1. beta-Si3N4 [P63/m], Al on Si's site next to a vacancy of N, charge -1, spin 1/2, on the N site with 3 Si at a mean 1.73 Å, about Cs symmetry, nucleus: Si with 3 N at 1.76 to 1.78 Å, with the most spin: hybrid DFT (HSE06) (remark: the isotropic part lacks core polarization) isotropic ²⁹Si hyperfine parameter A$_{iso}$ -731 MHz, ²⁹Si anisotropic hyperfine parameter b (with A∥ = a + 2b) -34.4 MHz
2. *H$_{2}$O → *OH + *H on CO*-precovered Rh(111), 9.9 CO* nm⁻², periodic surface cell of 1.01 square nanometres: rev-vdW-DF2 d$_{TS}$(O-H), breaking bond 1.59 Å, magnitude of the imaginary vibrational wavenumber at the saddle point, slab kept rigid 886 1/cm, net QTAIM charge on the adsorbate in the transition state -0.23 e, zero-point energy correction to the forward activation energy -0.23 eV
3. SiI3OC(CH3)(CHC(CH3)(O)) adsorbed on Si-terminated CoSi2(111): rev-vdW-DF2 (remark: this method missed its lab check on binding energies; a lower, chelated state may have been missed) harmonic Gibbs free energy of adsorption at 10 Pa and 200 °C 0.22 eV, harmonic Gibbs free energy of adsorption at 10 Pa and 300 °C 0.55 eV, harmonic Gibbs free energy of adsorption at 10 Pa and 400 °C 0.88 eV
4. V_O–2H complex in low-density a-InGaZnO$_{4}$ (4.75 g/cm³): DD-PBE0 (remark: a learned potential made the glass; not checked against measurements) standard deviation of the ε(+2/0) transition level across defect sites 0.26 eV, spread (1σ) of the +2/0 defect transition level over sites, once any downhill hop has occurred in each charge state 0.20 eV